Computed values

According to r²SCAN+U+rVV10, Pr2CuFeO6 (space group P21/c) (remark: 4f moments left out) has a magnetic moment of 0.30 μB per atom. According to r²SCAN, orthorhombic samarium platinum germanide (Sm2Pt3Ge5) (space group Ibam, no. 72) (remark: 4f moments left out) has a magnetic moment of 0.00 μB per atom. In experiments on SmFeO3 (Pnma), the saturation moment per atom is 0.0082 μB (orthoferrite, in a saturating field, weak ferromagnetic moment of canted antiferromagnet). At the HSE level, orthoferrite SmFeO3 (space group Pnma) (remark: 4f moments left out) shows a magnetic moment of 0.00 μB per atom. According to GGA-PBEsol, c-boron arsenide has a magnetic moment of 0.00 μB per atom. At the r²SCAN level, tetragonal praseodymium cobalt osmium germanide (Pr2Co3OsGe4) (space group P-4m2, no. 115) (remark: 4f moments left out) shows a magnetic moment of 0.00 μB per atom. According to r²SCAN+rVV10, trigonal strontium bismuth selenide (Sr2Bi2Se5) (space group P-3m1, no. 164) has a magnetic moment of 0.00 μB per atom. According to r²SCAN, GdYAl (space group Pnma) (remark: the magnetic order is undecided) has a magnetic moment of 2.65 μB per atom. At the OFR2 level, orthorhombic intermetallic FeAl6 (space group Cmcm, no. 63) shows a magnetic moment of 0.00 μB per atom. According to r²SCAN, LiMn2O4 (space group I41/amd) has a magnetic moment of 0.00 μB per atom. At the r²SCAN+rVV10 level, orthorhombic rubidium platinum telluride (Rb2PtTe2) (space group Immm, no. 71) shows a magnetic moment of 0.00 μB per atom. According to r²SCAN+U, tetragonal Li4Ni3O3F4 (space group I4/mmm, no. 139) has a magnetic moment of 0.00 μB per atom. At the r²SCAN level, RbVBr3 (space group P63/mmc) shows a magnetic moment of 0.00 μB per atom.